{"formula": "La5Pd2Sn", "sg": "I4/mcm", "xc": "r²SCAN", "states at Fermi level with spin-orbit coupling [per eV per atom]": 0.92}
{"formula": "Pt₆MnCr", "sg": "P4/mmm", "xc": "r²SCAN", "states at Fermi level with spin-orbit coupling [per eV per atom]": 1.14, "cohesive energy with spin-orbit coupling [eV/atom]": 5.10}
{"formula": "SnY₆Se₄", "sg": "Cmcm", "xc": "r2SCAN+rVV10", "states at Fermi level with spin-orbit coupling [per eV per atom]": 0.58}
{"formula": "Cu6ScO8I", "sg": "Fm-3m", "xc": "r²SCAN", "states at Fermi level with spin-orbit coupling [per eV per atom]": 0.22}
{"formula": "Nb4WMo5", "sg": "P4/mmm", "xc": "r²SCAN", "states at Fermi level with spin-orbit coupling [per eV per atom]": 0.55}
{"formula": "AuNi₈La₃", "sg": "R3m", "xc": "r²SCAN", "states at Fermi level with spin-orbit coupling [per eV per atom]": 0.54}
{"formula": "Ti2NbTe6", "sg": "C2/m", "xc": "r2SCAN+rVV10", "states at Fermi level with spin-orbit coupling [per eV per atom]": 0.44}
{"formula": "CuNiHf", "sg": "Cmmm", "xc": "r²SCAN", "states at Fermi level with spin-orbit coupling [per eV per atom]": 0.34, "cohesive energy with spin-orbit coupling [eV/atom]": 5.15}
{"formula": "Sn₂KI₆", "sg": "C2/m", "xc": "r2SCAN+rVV10", "states at Fermi level with spin-orbit coupling [per eV per atom]": 0.14}
{"formula": "CdHg₂Ti", "sg": "P4/mmm", "xc": "r²SCAN", "states at Fermi level with spin-orbit coupling [per eV per atom]": 0.54}
{"formula": "Pt₂MoGe₃", "sg": "Pmc2₁", "xc": "r²SCAN", "states at Fermi level with spin-orbit coupling [per eV per atom]": 0.22}
{"formula": "AuPdCa₂", "sg": "Fm3̄m", "xc": "r²SCAN", "states at Fermi level with spin-orbit coupling [per eV per atom]": 0.54}
{"formula": "FeMnW", "sg": "Imma", "xc": "r²SCAN", "states at Fermi level with spin-orbit coupling [per eV per atom]": 0.85, "cohesive energy with spin-orbit coupling [eV/atom]": 5.00}
{"formula": "Pt₇La₂", "sg": "R3̄m", "xc": "r²SCAN", "states at Fermi level with spin-orbit coupling [per eV per atom]": 0.82, "cohesive energy with spin-orbit coupling [eV/atom]": 5.79}
{"formula": "Cu6AuGe", "sg": "P-6m2", "xc": "r²SCAN", "states at Fermi level with spin-orbit coupling [per eV per atom]": 0.30}
{"formula": "Co2Ir", "sg": "Pnma", "xc": "r²SCAN", "states at Fermi level with spin-orbit coupling [per eV per atom]": 0.90, "cohesive energy with spin-orbit coupling [eV/atom]": 5.17}